Simulation summary

We ran r2SCAN+U on SrVO3 (space group P21/m) and found that its vibrational free energy (50 K) is 64 meV/atom, its vibrational free energy (100 K) is 62 meV/atom, its vibrational free energy (200 K) is 52 meV/atom, its vibrational free energy (298 K) is 34 meV/atom, its vibrational free energy (600 K) is -58 meV/atom and its vibrational free energy (1000 K) is -235 meV/atom.
When VNICl₃ (space group P1̄) is calculated with r2SCAN+U+rVV10, the vibrational free energy (50 K) is 46 meV/atom, the vibrational free energy (100 K) is 41 meV/atom, the vibrational free energy (200 K) is 23 meV/atom, the vibrational free energy (298 K) is -5 meV/atom, the vibrational free energy (600 K) is -131 meV/atom and the vibrational free energy (1000 K) is -355 meV/atom.
When CuCdAlS3 (space group Cm) is calculated with DFT (r2SCAN), the vibrational free energy (50 K) is 41 meV/atom, the vibrational free energy (100 K) is 37 meV/atom, the vibrational free energy (200 K) is 20 meV/atom, the vibrational free energy (298 K) is -7 meV/atom, the vibrational free energy (600 K) is -129 meV/atom and the vibrational free energy (1000 K) is -350 meV/atom.
We ran r2SCAN+U on CaMn₃O(PO₄)₃ (space group P2₁/m) and found that its vibrational free energy (50 K) is 88 meV/atom, its vibrational free energy (100 K) is 86 meV/atom, its vibrational free energy (200 K) is 79 meV/atom, its vibrational free energy (298 K) is 65 meV/atom, its vibrational free energy (600 K) is -10 meV/atom and its vibrational free energy (1000 K) is -161 meV/atom.
When Sb₂Se₃ (antimony selenide) (space group P2₁/c) is calculated with r2SCAN+rVV10, the vibrational free energy (50 K) is 21 meV/atom, the vibrational free energy (100 K) is 14 meV/atom, the vibrational free energy (200 K) is -14 meV/atom, the vibrational free energy (298 K) is -54 meV/atom, the vibrational free energy (600 K) is -219 meV/atom and the vibrational free energy (1000 K) is -498 meV/atom.
We ran r2SCAN+rVV10 on RbPrS₂ (space group R3̄m) and found that its vibrational free energy (50 K) is 27 meV/atom, its vibrational free energy (100 K) is 23 meV/atom, its vibrational free energy (200 K) is 1 meV/atom, its vibrational free energy (298 K) is -32 meV/atom, its vibrational free energy (600 K) is -176 meV/atom and its vibrational free energy (1000 K) is -427 meV/atom.
We ran DFT (r2SCAN) on TiCuSi (space group Pnma) and found that its vibrational free energy (50 K) is 46 meV/atom, its vibrational free energy (100 K) is 44 meV/atom, its vibrational free energy (200 K) is 32 meV/atom, its vibrational free energy (298 K) is 12 meV/atom, its vibrational free energy (600 K) is -93 meV/atom and its vibrational free energy (1000 K) is -290 meV/atom.
We ran DFT (r2SCAN) on GdTiGe (space group I4/mmm) and found that its vibrational free energy (50 K) is 28 meV/atom, its vibrational free energy (100 K) is 24 meV/atom, its vibrational free energy (200 K) is 4 meV/atom, its vibrational free energy (298 K) is -27 meV/atom, its vibrational free energy (600 K) is -166 meV/atom and its vibrational free energy (1000 K) is -410 meV/atom.
When BiI₃ (bismuth triiodide) (space group P3̄1m) is calculated with r2SCAN+rVV10, the vibrational free energy (50 K) is 10 meV/atom, the vibrational free energy (100 K) is -1 meV/atom, the vibrational free energy (200 K) is -41 meV/atom, the vibrational free energy (298 K) is -92 meV/atom, the vibrational free energy (600 K) is -295 meV/atom and the vibrational free energy (1000 K) is -624 meV/atom.
When Gd3AlC (space group Pm-3m) is calculated with DFT (r2SCAN), the vibrational free energy (50 K) is 31 meV/atom, the vibrational free energy (100 K) is 25 meV/atom, the vibrational free energy (200 K) is 2 meV/atom, the vibrational free energy (298 K) is -31 meV/atom, the vibrational free energy (600 K) is -175 meV/atom and the vibrational free energy (1000 K) is -426 meV/atom.
When Y2CoTiO6 (space group P21/c) is calculated with r2SCAN+U, the vibrational free energy (50 K) is 63 meV/atom, the vibrational free energy (100 K) is 62 meV/atom, the vibrational free energy (200 K) is 53 meV/atom, the vibrational free energy (298 K) is 37 meV/atom, the vibrational free energy (600 K) is -49 meV/atom and the vibrational free energy (1000 K) is -219 meV/atom.
We ran DFT (r2SCAN) on ordered NiSe₀.₅S₀.₅ (space group Cmm2) and found that its vibrational free energy (50 K) is 35 meV/atom, its vibrational free energy (100 K) is 32 meV/atom, its vibrational free energy (200 K) is 14 meV/atom, its vibrational free energy (298 K) is -14 meV/atom, its vibrational free energy (600 K) is -142 meV/atom and its vibrational free energy (1000 K) is -371 meV/atom.
We ran DFT (r2SCAN) on Na₃Ca₃InP₄ (space group P6₃mc) and found that its vibrational free energy (50 K) is 32 meV/atom, its vibrational free energy (100 K) is 28 meV/atom, its vibrational free energy (200 K) is 9 meV/atom, its vibrational free energy (298 K) is -20 meV/atom, its vibrational free energy (600 K) is -153 meV/atom and its vibrational free energy (1000 K) is -388 meV/atom.
When Sc₃SnB (space group Pm3̄m) is calculated with DFT (r2SCAN), the vibrational free energy (50 K) is 45 meV/atom, the vibrational free energy (100 K) is 43 meV/atom, the vibrational free energy (200 K) is 28 meV/atom, the vibrational free energy (298 K) is 4 meV/atom, the vibrational free energy (600 K) is -109 meV/atom and the vibrational free energy (1000 K) is -318 meV/atom.
When KIn₃Cr₂O₈(OH)₆ (space group R3̄m) is calculated with DFT (r2SCAN), the vibrational free energy (50 K) is 124 meV/atom, the vibrational free energy (100 K) is 122 meV/atom, the vibrational free energy (200 K) is 113 meV/atom, the vibrational free energy (298 K) is 97 meV/atom, the vibrational free energy (600 K) is 17 meV/atom and the vibrational free energy (1000 K) is -137 meV/atom.
When α-rubidium azide is calculated with DFT (r2SCAN), the vibrational free energy (50 K) is 87 meV/atom, the vibrational free energy (100 K) is 83 meV/atom, the vibrational free energy (200 K) is 64 meV/atom, the vibrational free energy (298 K) is 38 meV/atom, the vibrational free energy (600 K) is -78 meV/atom and the vibrational free energy (1000 K) is -283 meV/atom.
When MgVF4 (space group Cmmm) is calculated with r2SCAN+U, the vibrational free energy (50 K) is 57 meV/atom, the vibrational free energy (100 K) is 56 meV/atom, the vibrational free energy (200 K) is 47 meV/atom, the vibrational free energy (298 K) is 29 meV/atom, the vibrational free energy (600 K) is -62 meV/atom and the vibrational free energy (1000 K) is -239 meV/atom.
When tetradymite-type Bi₂Te₂Se is calculated with r2SCAN+rVV10, the vibrational free energy (50 K) is 15 meV/atom, the vibrational free energy (100 K) is 6 meV/atom, the vibrational free energy (200 K) is -27 meV/atom, the vibrational free energy (298 K) is -72 meV/atom, the vibrational free energy (600 K) is -254 meV/atom and the vibrational free energy (1000 K) is -556 meV/atom.
We ran r2SCAN+U on ZnNiF₄ (space group P1̄) and found that its vibrational free energy (50 K) is 50 meV/atom, its vibrational free energy (100 K) is 48 meV/atom, its vibrational free energy (200 K) is 36 meV/atom, its vibrational free energy (298 K) is 15 meV/atom, its vibrational free energy (600 K) is -89 meV/atom and its vibrational free energy (1000 K) is -284 meV/atom.
When Sr₂Ti₆O₁₃ (space group C2/m) is calculated with r2SCAN+U, the vibrational free energy (50 K) is 66 meV/atom, the vibrational free energy (100 K) is 64 meV/atom, the vibrational free energy (200 K) is 55 meV/atom, the vibrational free energy (298 K) is 39 meV/atom, the vibrational free energy (600 K) is -48 meV/atom and the vibrational free energy (1000 K) is -218 meV/atom.
When BaLa(BO3)2 (space group C2/c) is calculated with DFT (r2SCAN), the vibrational free energy (50 K) is 79 meV/atom, the vibrational free energy (100 K) is 76 meV/atom, the vibrational free energy (200 K) is 63 meV/atom, the vibrational free energy (298 K) is 42 meV/atom, the vibrational free energy (600 K) is -55 meV/atom and the vibrational free energy (1000 K) is -236 meV/atom.
When Pr₃Si₂O₇Cl₃ (space group P2₁) is calculated with DFT (r2SCAN), the vibrational free energy (50 K) is 67 meV/atom, the vibrational free energy (100 K) is 65 meV/atom, the vibrational free energy (200 K) is 54 meV/atom, the vibrational free energy (298 K) is 34 meV/atom, the vibrational free energy (600 K) is -61 meV/atom and the vibrational free energy (1000 K) is -242 meV/atom.
When SbOF₃ (space group P1̄) is calculated with r2SCAN+rVV10, the vibrational free energy (50 K) is 63 meV/atom, the vibrational free energy (100 K) is 60 meV/atom, the vibrational free energy (200 K) is 48 meV/atom, the vibrational free energy (298 K) is 28 meV/atom, the vibrational free energy (600 K) is -69 meV/atom and the vibrational free energy (1000 K) is -254 meV/atom.
When AgSbF₆ (silver hexafluoroantimonate) (space group R3̄) is calculated with DFT (r2SCAN), the vibrational free energy (50 K) is 48 meV/atom, the vibrational free energy (100 K) is 43 meV/atom, the vibrational free energy (200 K) is 24 meV/atom, the vibrational free energy (298 K) is -5 meV/atom, the vibrational free energy (600 K) is -130 meV/atom and the vibrational free energy (1000 K) is -354 meV/atom.